Calculated properties

[rev-vdW-DF2] amorphous SiO2 with 4.1 OH per nm², band of the Si-O stretch of O bonded to Mo and Si (mixed with the Si-O stretch of OH bonded to Si; 2 modes per cell) at the reacting site after the step O-H* + (O)2MoCl3* → (O)3MoCl2* + HCl (earlier: MoCl5 binds at O-H and loses Cl as HCl, then the grafted group loses Cl as HCl to another O-H), 1.5 nm² cell (remark: such values missed their lab check in r2SCAN+rVV10; one small patch, and a learned potential made the glass; the product may have lower forms): mean harmonic wavenumber weighted by IR intensity = 912 cm^-1